Calculated properties

rutile GeO2 (P42/mnm) with Mo/(Mo+Ge) = 2.08% (7.5×10²⁰ cm⁻³), periodic array of neutral dopants, at the undoped r2SCAN lattice, no spin-orbit coupling | LAK on r2SCAN geometries (remark: not checked against measurements) | calculated mean energy of the lowest spin-majority Mo d level within the gap, measured from the valence-band maximum: 0.89 eV | calculated bottom of the lowest majority-spin Mo d level in the gap (above the valence band edge): 0.89 eV | calculated top of the lowest majority-spin Mo d level in the gap above the valence band edge: 0.90 eV | lowest majority-spin Mo-d gap level occupancy: 100 % | share on Mo of the lowest majority-spin Mo d level in the gap: 80 %
ZnO (P63mc) with Mo on 6.25% of the Zn sites (2.6×10²¹ cm⁻³), periodic array of neutral dopants, at the undoped r2SCAN lattice, site symmetry m, no spin-orbit coupling | HSE06 on r2SCAN geometries (remark: not checked against measurements; another form is close in energy, and other methods may prefer it) | calculated mean energy of the lowest spin-majority Mo d level within the gap, measured from the valence-band maximum: 1.33 eV | calculated bottom of the lowest majority-spin Mo d level in the gap (above the valence band edge): 1.20 eV | calculated top of the lowest majority-spin Mo d level in the gap above the valence band edge: 1.47 eV | lowest majority-spin Mo-d gap level occupancy: 100 % | share on Mo of the lowest majority-spin Mo d level in the gap: 74 %